Bi2CsF7 in Pmmn, no. 59; r2SCAN; E_form -2.7 eV atom⁻¹
FeReP in Pnma, no. 62; r2SCAN; E_form -0.3 eV atom⁻¹
CaNaAs in F-43m, no. 216; r²SCAN+rVV10; E_form -1.0 eV atom⁻¹
LaMgSi in P63/mmc; r2SCAN; E_form -0.5 eV atom⁻¹